DFT results

orthorhombic RbTlF2 (#38), superlattice with a 1 + 1 repeat | PBE0 | calculated E_gap 4.7 eV
tetragonal ordered YZn0.5Mg0.5 (#123) | HSE06 | calculated E_gap 0.0 eV